Q: What does PBEsol+DMFT give for HfNbCN (space group R3m)?
A: The maximum dynamically screened moment of a d shell in the paramagnetic state is 0.001 μB, the maximum instantaneous local moment of a d shell is 1.647 μB and the mass enhancement factor is 1.068.

Task: estimate the r²SCAN+D3(BJ)-ATM+SOC result for GaSc4C2Sb (space group P-6m2) (on the lattice of Sc4SnC2Sb).
Answer: DOS near E_F (about ±0.2 eV) 0.274 states/eV per atom

Q: What does GGA-PBEsol give for AgCuSb2 (space group Amm2)?
A: The DOS near E_F (about ±0.2 eV) is 0.354 states/eV per atom, the mean carrier speed at the Fermi energy is 7.673 10⁵ m/s, the intraband plasma frequency ω_p (isotropic average) is 5.949 eV and the ρ × λ (directional average) is 14.61 10⁻¹⁶ Ω m².

Task: estimate the r2SCAN meta-GGA result for ZnCd4S3Se2 (space group Imm2).
Answer: lowest ω_opt(Γ) (< 0 if imaginary) 36.38 cm⁻¹, κ_l,avg (300 K) 4.808 W m-1 K-1 and mean phonon thermal conductivity κ_ph at room temperature, excluding phonon-isotope scattering 4.887 W m-1 K-1

Q: What does r2SCAN meta-GGA give for Fe3Ru3TiHf2Ge3 (space group Imm2)?
A: The lowest ω_opt(Γ) (< 0 if imaginary) is 119.4 cm⁻¹.

Q: What does PET-MAD-S 1.6 (machine-learned potential) give for MgCaSF2 (space group P4mm)?
A: The second-order elastic constant C44 is 24.26 GPa, the Poisson's ratio (Voigt–Reuss–Hill average) is 0.315, the longitudinal sound velocity v_l (polycrystalline) is 6.374 km/s, the S-wave velocity of the polycrystalline material is 3.316 km/s and the elastic Debye temperature θ_D is 437.2 K.

Q: What does WC give for Ni2NbCd (space group P4/mmm)?
A: The theoretical electronic band gap is 0.00 eV.

Q: What does DFT-LDA give for TiHfGe2O8 (space group I-4)?
A: The theoretical direct band gap is 2.682 eV.